DFT results

According to r2SCAN, CoNiPt (space group P3112) has a volume per atom of 12.4 Å^3/atom.
At the r2SCAN+U, with PBEsol+U's ε∞ level, PrRuO4 (space group P21/c) shows a static relative permittivity of 37.8.